First-principles data

Compound	Theory	Remark	Result
gas-phase ligand exchange Ti(N(CH3)2)3Cp + SiH2Cl2 → Ti(N(CH3)2)2CpCl + SiH2ClN(CH3)2	PW6B95-D3(BJ)//ωB97X-D3(BJ)	not checked against measurements	H(TS) − H(separated reactants) at 298 K on the singlet (S = 0) surface 10.4 kJ/mol
gas-phase abstraction Pt(CH3)3Cp + NH2 → Pt(CH2)(CH3)2Cp + NH3	PW6B95-D3(BJ)//ωB97X-D3(BJ)	the same calculation in ωB97M-V missed its lab check on activation energies	enthalpy barrier at 298 K with respect to the free reactants on the doublet potential energy surface 14.1 kJ/mol
gas-phase abstraction reaction Al(CH3CH(CH3)O)(CH3)2 + H → Al(CH3C(CH3)O)(CH3)2 + H2	CCSD(T)//ωB97X-D3(BJ)	the same calculation in ωB97M-V missed its lab check on activation energies	enthalpy barrier at 298 K with respect to the free reactants on the doublet potential energy surface 20.1 kJ/mol
the gas-phase oxidative addition Mo(C6H6)(CO)2 + CH4 → MoH(C6H6)(CH3)(CO)2	r2SCAN-D4//ωB97X-D3(BJ)	the same calculation in ωB97M-V missed its lab check on activation energies; part of the path wasn't followed, so the barrier may be higher	H(TS) − H(separated reactants) at 298 K on the singlet (S = 0) surface 22.5 kJ/mol